First-principles data

* RbHgUCl6 (P-31c): r²SCAN+rVV10 volume 35.0 Å³ per atom
* Ba-Pt-Zn compound Ba3Pt2Zn3 (Cmcm, No. 63): r2SCAN volume 28.3 Å³ per atom